First-principles data

r2SCAN predicts that Ni₃AsS (space group Pmc2₁, #26) has a volume of 13.8 Å^3/atom. r2SCAN+rVV10 gives AmBrCl2 (space group Pm) a volume of 26.1 Å^3/atom. r2SCAN+rVV10 predicts that MnAs2Se4 (space group C2/m) has a volume of 23.7 Å^3/atom. r2SCAN+rVV10 gives Mg2ScCl6 (space group P-1) a volume of 22.6 Å^3/atom. r2SCAN gives Mg₂AgGa₃ (space group Fmmm, #69) a volume of 18.1 Å^3/atom. r2SCAN+rVV10 gives CeBr3F (space group Pmma) a volume of 26.7 Å^3/atom. r2SCAN+rVV10 gives Cs₂HfBr₄Cl₂ (space group C2/m, #12) a volume of 32.9 Å^3/atom. r2SCAN predicts that Ti2CuSn (space group P4/mmm) has a volume of 16.7 Å^3/atom. r2SCAN+U predicts that Ce(OH)₂F (space group P2₁/m, #11) has a volume of 11.2 Å^3/atom. r2SCAN predicts that Pd₆SnBi₂ (space group I4mm, #107) has a volume of 19.3 Å^3/atom. r2SCAN predicts that Cs₂Pb₂(CO₃)₃ (space group I2₁3, #199) has a volume of 16.3 Å^3/atom. r2SCAN gives TiV₂W₂ (space group P2₁/m, #11) a volume of 15.0 Å^3/atom. r2SCAN gives Ca6Si6O17(OH)2 (space group P-1) a volume of 13.4 Å^3/atom. r2SCAN predicts that Zn₄InSn (space group F-43m, #216) has a volume of 18.4 Å^3/atom. r2SCAN+rVV10 predicts that C₁₉H₁₈O₂ (space group Cc, #9) has a volume of 8.9 Å^3/atom. r2SCAN gives YHS (space group P-6m2, #187) a volume of 15.2 Å^3/atom.